| Compound | Space group | Case | Method | Result |
|---|---|---|---|---|
| Si5CGe4 | P1 | - | PBEsol | D(E) averaged from about 0.4 eV below to about 0.4 eV above E_F 0.069 states/eV per atom |
| LaNiAu2 | Cmcm | (001) surface, 3.7 Å film | HSE06 | D(E) averaged from about 0.2 eV below to about 0.2 eV above E_F 0.508 states/eV per atom |
| Ti4GeN3 | P63/mmc | In substituting for Ge, 16.7% In | HSE06 | D(E) averaged from about 0.4 eV below to about 0.4 eV above E_F 0.338 states/eV per atom |
| Ti2VAu | P4/mmm | Cd substituting for Au, 1 in 8 | r2SCAN | lattice constant a 3.156 Å; unit-cell edge length c 6.390 Å; average bond length at the dopant site (14 nearest neighbors) 2.981 Å; volumetric strain based on volume per atom 0.682 % |
| In2MgSe4 | Fd-3m | neutral Se monovacancy (V_{Se}), 28-atom host supercell | GW (G0W0@r²SCAN) | theoretical widest gap in the density of states around E_F 1.687 eV; theoretical energy separation between the highest filled and lowest empty states 1.687 eV |
| Ga5MoSc2 | I4mm | - | r2SCAN | lattice constant a 6.185 Å; unit-cell edge length c 6.944 Å |
| GaAu | Pnma | - | PBEsol | D(E) averaged from about 0.4 eV below to about 0.4 eV above E_F 0.249 states/eV per atom |
| NiPt2Fe | - | slab model of the (100) surface, about 9 Å thick, with cobalt in place of the outermost iron | r2SCAN | D(E) averaged from about 0.2 eV below to about 0.2 eV above E_F 0.803 states/eV per atom; electron spin polarization in an energy window around E_F -52.15 %; largest single-site spin moment (m_max) 3.400 μ_B |